Calculated properties

r2SCAN+rVV10 predicts that rhombohedral K3Y3NpSe8 [R-3m] has an electron density of states mass of 6.4 m_e, an effective density of conduction states at 300 K of 4e+20 per cm³, a distance to the next conduction band of its spin of 0.06 eV, a hole mass of 5.9 m_e, a hole density of states mass of 4.9 m_e and an effective density of valence states at 300 K of 2.7e+20 per cm³. DFT (r2SCAN) predicts that monoclinic Tb5O4(SeO3)2Cl3 [C2/m] has an elastic constant (C44) of 15.9 GPa, an elastic constant (C55) of 18.9 GPa, an elastic constant (C66) of 46.5 GPa, an elastic constant (C15) of 9.9 GPa, an elastic constant (C25) of 10.6 GPa and an elastic constant (C35) of 20.5 GPa. DFT (r2SCAN) predicts that monoclinic La3Zn2Ge4 [C2/m] (remark: metallic, and in good metals electrons carry most of the heat) has a bulk over shear modulus of 1.67, a longitudinal sound speed of 4.39 km/s, a transverse sound speed of 2.54 km/s, a mean sound speed of 2.82 km/s, a Debye temperature of 295 K and a minimum lattice thermal conductivity of 0.65 W/(m K). hybrid DFT (HSE06) predicts that Cs2(HTe)(SeH) [Pm] has a computed band gap of 3.42 eV. DFT (r2SCAN) predicts that ZrV4Ru5 [P4/mmm] has a nearest neighbours (V–Ru) of 2.48 Å and a nearest neighbours (Zr–Ru) of 2.98 Å. DFT (r2SCAN) gives rhombohedral Li4Pu3S8 [R-3m] an energy of formation of -1.64 eV per atom. DFT (r2SCAN) gives orthorhombic Y4RuZn3 [Pmmm] a unscreened plasma energy of free electrons of 3.91 eV, a least unscreened plasma energy over polarisations of 3.21 eV, a lowest plasmon of 12.50 eV, a sunlight absorbed by an opaque piece of 45 %, a daylight through a 10 nm film of 26 % and a width of hyperbolic range of 0.00 eV. DFT (r2SCAN) predicts that tetragonal Zr2MnZn [P4/mmm] has a mean Bader charge (Zr) of 1.06 e, a mean Bader charge (Mn) of -1.01 e and a mean Bader charge (Zn) of -1.11 e.